DFT results

DFT (r2SCAN) gives SbTe2 in C2/m a ⟨d$_{NN}$⟩ (Sb site, 5-fold coordination) of 3.039 Å.